First-principles data

formula, space group, system, functional, remark, result, experiment
copper gallium telluride (CuGaTe2), "I41/amd, #141", -, PBEsol+D3(BJ), -, density of electronic states g(E) within roughly 0.2 eV on either side of the Fermi level 0.518 states/eV per atom, -
AlGaF6, "R-3, #148", under biaxial strain of +2.25% in the (0001) plane, DFT (PBE), -, total (electronic + ionic) dielectric constant 6, -
BaCaTi2O6, P4/mmm, -, DFT (PBE), -, CBM effective mass 0.55 mₑ, -
Fe7Mo, Im-3m, -, DFT (PBEsol), doubtful, ΔEf 0.0 eV/atom, -
MoReS2Se2, "P-6m2, #187", under biaxial strain of +0.8% in the (0001) plane, PBE+D3(BJ), -, average volume per atom 18 Å³ per atom, -
Sc2GaAlS5O, "Cm, #8", -, DFT (PBEsol), without LO-TO splitting, highest optical phonon frequency at Γ 571 cm-1, -
Au2InSb, "P21/m, #11", -, DFT-LDA, -, calculated band-gap energy 0.0 eV, -
zinc-blende titanium carbide, -, -, HSEsol, -, calculated band-gap energy 1.0 eV, -
aluminum niobate (AlNbO4), "Cmmm, #65", -, DFT (PBE), -, directional harmonic mean hole mass ⟨1/mh*⟩⁻¹ 1.730 mₑ; modulus of rigidity (Hill average) 109.8 GPa; Hill-averaged Young's modulus 279.0 GPa; Poisson's ratio from the Hill-averaged bulk and shear moduli 0.270; longitudinal wave velocity of the polycrystalline aggregate 8.533 km s⁻¹, -
Ge2ZrSnO6, "R3m, #160", -, DFT (PBEsol), -, ΔEf -2.0 eV/atom, -
Ti2Sn3S5Se5, "P3m1, #156", under biaxial strain of -1.5% in the (0001) plane, PBE+D3(BJ), -, total energy per atom referenced to zero strain 4.607 meV/atom; mean biaxial stress (tension positive) -2.123 GPa, -
FeCoB2, P21/m, -1.5% uniaxial strain along [010], DFT (PBE), -, longest B–neighbour distance in the first coordination sphere 1.802 angstrom; average strain perpendicular to the loading direction 0.561 %, -
B2 IrAl, "Pm-3m, #221", -, LDA (VWN), -, avg. Fermi velocity vF 4.257 10⁵ m/s; Drude plasma energy ħω_p averaged over directions 4.436 eV; direction-averaged resistivity scaling figure of merit (ρ0λ) 22.41 10⁻¹⁶ Ω m², -
HgBi2O6, "P42/mnm, #136", -, DFT (PBE), -, average volume per atom 15 Å³ per atom, -
rubidium-intercalated graphite (RbC8), -, -, PBE+D3, doubtful, density of electronic states g(E) within roughly 0.4 eV on either side of the Fermi level 0.183 states/eV per atom, -
hexagonal zinc sulfide, -, -, GW (G₀W₀@PBE), -, calculated band-gap energy 3.5 eV, band gap 3.89 eV (2H)